DFT results

AgSn2Bi3 (#9) by DFT-HSE06 => calculated band-gap energy 0.00 eV
TlCdRhBr6 (#149), keeping the TlCdRhCl6 lattice by DFT-HSE06 (remark: without LO-TO splitting) => highest Γ-point phonon frequency 263 cm⁻¹
Fe2PtPd (#123), +2.4% (001) biaxial strain, out-of-plane dimension fixed by HLE17 => net magnetization 1.73 μ_B/atom
PtAlSn (#216) by DFT-PBEsol (remark: without LO-TO splitting) => highest Γ-point phonon frequency 223 cm⁻¹
Mg3Sc3Rh2 (#189) by PET-OMat-S (machine-learned potential) => ΔH_f -0.48 eV atom⁻¹
SeP2O6F2 (#147) by SevenNet-l3i5+D3(BJ) (machine-learned potential) => lowest zone-center optical phonon frequency (negative if imaginary) -112.7 cm⁻¹
KHO (#36) by GW (G₀W₀@HSE06) => calculated direct gap E_g,dir 7.226 eV
ZnO (P63mc), -0.5% biaxial strain in the (11-20) plane by DFT-r2SCAN => lowest zone-center optical phonon frequency (negative if imaginary) 30.11 cm⁻¹
Sc2ZnSiO6 (#146) by LDA+U => c33 219.7 GPa, c44 67.41 GPa, VRH Poisson's ratio 0.314, longitudinal acoustic velocity (polycrystalline average) 7.694 km/s, speed of sound (shear waves, polycrystal) 4.008 km/s, Debye temperature Θ_D from the average sound velocity 623.0 K
CaCu2Au3 (#191) by DFT-PBEsol => lowest zone-center optical phonon frequency (negative if imaginary) 45.07 cm⁻¹
TiNbCu (#129) by optPBE-vdW => ΔH_f -0.09 eV atom⁻¹
Cs2PoBrCl5 (#107) by DFT-PBEsol => longitudinal acoustic velocity (polycrystalline average) 2.124 km/s, speed of sound (shear waves, polycrystal) 1.203 km/s, Debye temperature Θ_D from the average sound velocity 123.9 K
Mg2SeTe (#166), at 4 gigapascals by DFT-PBEsol => calculated direct gap E_g,dir 1.449 eV
In4Al2NAs5 (#6), keeping the In4Al2NP5 lattice by DFT-PBEsol => lowest zone-center optical phonon frequency (negative if imaginary) 18.11 cm⁻¹
NaLi2AcP2 (#164), (0001) biaxial strain, ε = -1.5% by DFT-PBEsol => ΔE vs. the undeformed cell 3.549 meV per atom, average of the two in-plane principal stresses (tension taken as positive) -1.959 GPa
HgTe (F-43m), +1.5% biaxial strain in the (110) plane by PBEsol+SOC => ΔE vs. the undeformed cell 3.087 meV per atom, average of the two in-plane principal stresses (tension taken as positive) 1.002 GPa
InScAl3Sb5 (#44) by DFT (LDA) => directionally averaged hole effective mass (harmonic mean) 0.371 mₑ
TlHI2 (#140) by DFT-r2SCAN => ΔH_f -0.50 eV atom⁻¹
MgZn2Se2Te (#8) by PET-OMat-S (machine-learned potential) => cell volume per atom 26.7 Å^3/atom
CsRb2As (#225) by WC => directionally averaged hole effective mass (harmonic mean) 0.804 mₑ
Ti3SiN2 (#194) by DFT-r2SCAN => intrinsic resistivity at 300 K 53.0 μΩ-cm
Os2Se5 (#12) by MACE-MPA-0 (machine-learned potential) => isotropic shear modulus μ (Hill approximation) 15.42 GPa, aggregate Young's modulus Y (VRH) 41.22 GPa, VRH Poisson's ratio 0.336, longitudinal acoustic velocity (polycrystalline average) 2.933 km/s, speed of sound (shear waves, polycrystal) 1.457 km/s, Debye temperature Θ_D from the average sound velocity 165.8 K
CoAlSb (#216) by DFT (LDA) => lowest zone-center optical phonon frequency (negative if imaginary) 226.2 cm⁻¹
CuSnAsSb (#160) by SevenNet-l3i5 (machine-learned potential) => lowest zone-center optical phonon frequency (negative if imaginary) 31.16 cm⁻¹